When SnAlNi (space group F-43m, cubic) (on the lattice of NiAlGe) is calculated with mBEEF, the DOS within ~0.2 eV of E_F is 0.278 states/eV per atom, the Fermi-surface average of v_F is 10.86 10⁵ m/s and the maximum atom-resolved spin moment is 0.000 Bohr magnetons.
We ran N12 on ZrMoWN3 (space group Imm2) (on the lattice of ZrMoCrN3) and found that its DOS within ~0.2 eV of E_F is 0.490 states/eV per atom.
We ran r2SCAN on Zn3AuCd2 (space group R-3m, rhombohedral) (-1% biaxial strain in the (0001) plane) and found that its DOS within ~0.2 eV of E_F is 0.247 states/eV per atom and its average in-plane stress (tensile positive) is -1.191 GPa.
We ran AM05 on Ti2TaSiC4 (space group P3m1, trigonal) (-4.5% biaxial strain in the (10-10) plane, other dimensions held) and found that its DOS within ~0.2 eV of E_F is 0.268 states/eV per atom.
When BiIn2Sr2 (space group Cmmm, orthorhombic) is calculated with BLYP, the DOS within ~0.2 eV of E_F is 0.530 states/eV per atom.
When OsSnPb (space group Ima2) is calculated with r2SCAN, the DOS within ~0.2 eV of E_F is 0.834 states/eV per atom.
We ran PBEsol on Cu2PtSc2 (space group I4/mmm, tetragonal) (-2.4% uniaxial strain along [110]) and found that its DOS within ~0.2 eV of E_F is 0.387 states/eV per atom, its elastic strain energy is 5.468 meV atom⁻¹ and its stress along the uniaxial loading direction (positive for tension) is -4.631 GPa.
We ran PBEsol on WIr2 (space group C2/m) and found that its DOS within ~0.2 eV of E_F is 0.813 states/eV per atom, its modulus of rigidity (Hill average) is 188.7 GPa, its polycrystalline Young's modulus (Hill) is 483.1 GPa, its Poisson's ratio (Voigt–Reuss–Hill average) is 0.280, its polycrystalline longitudinal sound velocity is 5.338 km/s and its aggregate shear-wave velocity V_S is 2.950 km/s.
We ran vdW-DF3-opt1 on Bi4CuAu4 (space group I-42m, tetragonal) (at 4 GPa) and found that its DOS within ~0.2 eV of E_F is 0.455 states/eV per atom.
When La4AsPTe2 (space group Pmm2, orthorhombic) (-1% biaxial strain in the (001) plane) is calculated with optB86b-vdW, the DOS within ~0.2 eV of E_F is 0.380 states/eV per atom.
When Al3Ru3WTi (space group Pmm2, orthorhombic) is calculated with vdW-DF2, the DOS within ~0.2 eV of E_F is 0.747 states/eV per atom.
When Al3Pd2Gd (space group P6/mmm, hexagonal) is calculated with rVV10+U, the DOS within ~0.2 eV of E_F is 0.436 states/eV per atom, the degree of spin polarisation around E_F is -6.58 % and the maximum atom-resolved spin moment is 6.904 Bohr magnetons.
When Cu8Sn (space group I4/mmm) is calculated with optB88-vdW, the DOS within ~0.2 eV of E_F is 0.285 states/eV per atom.
When vanadium dioxide (VO2) (space group Fm-3m, cubic) (on the lattice of WO2) is calculated with WC, the DOS within ~0.2 eV of E_F is 0.835 states/eV per atom, the Fermi-surface average of v_F is 1.191 10⁵ m/s, the degree of spin polarisation around E_F is 99.98 % and the maximum atom-resolved spin moment is 1.050 Bohr magnetons.
We ran r2SCAN+D3(BJ)+SOC on GaAl4Zn3 (space group R-3m, rhombohedral) (+1.2% shear strain between [1-100] and [11-20]) and found that its DOS within ~0.2 eV of E_F is 0.329 states/eV per atom, its elastic strain energy is 0.158 meV atom⁻¹ and its shearing stress is 0.269 GPa.
We ran r2SCAN on Ti2CoTe4 (space group C2/m, monoclinic) and found that its DOS within ~0.2 eV of E_F is 0.744 states/eV per atom.
When MoCo6Nb (space group P4/mmm, tetragonal) is calculated with optB86b-vdW, the DOS within ~0.2 eV of E_F is 1.053 states/eV per atom, the degree of spin polarisation around E_F is -10.74 % and the maximum atom-resolved spin moment is 0.891 Bohr magnetons.
When UPb (space group Pm-3m) is calculated with HSE03, the DOS within ~0.2 eV of E_F is 0.673 states/eV per atom, the degree of spin polarisation around E_F is 23.95 % and the maximum atom-resolved spin moment is 2.975 Bohr magnetons.
We ran r2SCAN on ZrGa2-type Al2Ti (+6.75% shear strain between [001] and [010]) and found that its DOS within ~0.2 eV of E_F is 0.419 states/eV per atom, its elastic strain energy is 24.45 meV atom⁻¹ and its shearing stress is 7.423 GPa.
We ran r2SCAN on SnAg4 (space group C2/m, monoclinic) (+3.6% biaxial strain in the (100) plane) and found that its DOS within ~0.2 eV of E_F is 0.255 states/eV per atom and its average in-plane stress (tensile positive) is 1.483 GPa.
We ran OFR2 on PtRu2Sc3 (space group P4/mmm, tetragonal) and found that its DOS within ~0.2 eV of E_F is 0.446 states/eV per atom.
We ran HSEsol+SOC on Al3AgIn4 (space group P4/mmm, tetragonal) and found that its DOS within ~0.2 eV of E_F is 0.356 states/eV per atom.
When Sn2Pt4MgSr (space group R-3m, rhombohedral) (+1% uniaxial strain along [0001]) is calculated with r2SCAN, the DOS within ~0.2 eV of E_F is 0.329 states/eV per atom, the elastic strain energy is 0.500 meV atom⁻¹ and the stress along the uniaxial loading direction (positive for tension) is 0.810 GPa.
We ran r2SCAN+SOC on ZnRu4Ta3 (space group R-3m, rhombohedral) (on the lattice of V3Ru4Zn) and found that its DOS within ~0.2 eV of E_F is 0.270 states/eV per atom.